According to LDA, Zr8Cu2FeNi (space group P422) has a density of states within about 0.4 eV of the Fermi level of 1.273 states/eV per atom.
According to LDA, MoGe2 (space group Pnma) has a density of states within about 0.4 eV of the Fermi level of 0.163 states/eV per atom.
According to r2SCAN, TaNb5Mo6 (space group Immm) (-3% biaxial strain in the (100) plane) has a density of states within about 0.4 eV of the Fermi level of 0.641 states/eV per atom, an energy relative to the unstrained cell of 32.45 meV/atom and a mean in-plane stress, positive in tension of -10.84 GPa.
At the AM05 level, CoPdAu2In (space group P3m1) (+2% uniaxial strain along [0001]) shows a density of states within about 0.4 eV of the Fermi level of 1.034 states/eV per atom and a largest spin moment on one atom of 1.868 μB.
According to r2SCAN+D3(BJ), monoclinic Sc₄H₁₁F (space group Cm, monoclinic) has a density of states within about 0.4 eV of the Fermi level of 0.039 states/eV per atom.
At the r2SCAN level, orthorhombic Co₆Ge₅Al (space group Cmmm, orthorhombic) shows a density of states within about 0.4 eV of the Fermi level of 0.246 states/eV per atom, a spin polarisation near the Fermi level of 25.13 % and a largest spin moment on one atom of 0.952 μB.
At the r2SCAN level, cubic TiFeCoSi (space group F4̄3m, cubic) shows a density of states within about 0.4 eV of the Fermi level of 0.410 states/eV per atom, a spin polarisation near the Fermi level of 91.59 % and a largest spin moment on one atom of 0.715 μB.
According to HSE06, tetragonal Hg₅CrNi₂O₈ (space group P4/mmm, tetragonal) has a density of states within about 0.4 eV of the Fermi level of 0.096 states/eV per atom, a spin polarisation near the Fermi level of -42.30 % and a largest spin moment on one atom of 2.584 μB.
At the BEEF-vdW level, trigonal W₅MoN₆ (space group P3m1, trigonal) (+2% equibiaxial strain in (0001)) shows a density of states within about 0.4 eV of the Fermi level of 0.730 states/eV per atom, an energy relative to the unstrained cell of 11.66 meV/atom and a mean in-plane stress, positive in tension of 7.565 GPa.
At the PBEsol level, hexagonal Ru₃GaGe₂ (space group P6/mmm, hexagonal) (P6/mmm ordering, 30% unlike pairs) shows a density of states within about 0.4 eV of the Fermi level of 1.195 states/eV per atom.
According to PBEsol, Ba3Sr3Pb2SbGe3 (space group C2) (+2% biaxial strain in the (010) plane) has a density of states within about 0.4 eV of the Fermi level of 0.556 states/eV per atom, an energy relative to the unstrained cell of 5.867 meV/atom and a mean in-plane stress, positive in tension of 1.331 GPa.
According to PBEsol, monoclinic NbFe₂Ni₈ (space group C2/m, monoclinic) has a density of states within about 0.4 eV of the Fermi level of 1.022 states/eV per atom, a spin polarisation near the Fermi level of -32.27 % and a largest spin moment on one atom of 2.637 μB.
At the WC level, cubic LiZrPdAl (space group P4̄3m, cubic) shows a density of states within about 0.4 eV of the Fermi level of 0.309 states/eV per atom.
At the r2SCAN-L level, monoclinic Ag₂SnBiTe₄ (space group P2/m, monoclinic) shows a density of states within about 0.4 eV of the Fermi level of 0.292 states/eV per atom.
According to r2SCAN, orthorhombic Ta₂Ni₃PdAu₂ (space group C222, orthorhombic) has a density of states within about 0.4 eV of the Fermi level of 0.711 states/eV per atom.
According to BEEF-vdW, Ba4Hf3TiO11 (space group P4mm) has a density of states within about 0.4 eV of the Fermi level of 0.294 states/eV per atom.